Task: estimate the WC result for a (1 1 0) slab of orthorhombic CoNi2Cu in No. 25 (8.0 Å thin film).
Answer: computed band gap 0.00 eV

Q: What does revTPSS give for InB3N2P2 in P21/m (remark: doubtful: it includes the strain energy of another functional's geometry)?
A: The formation energy is 0.10 eV per atom.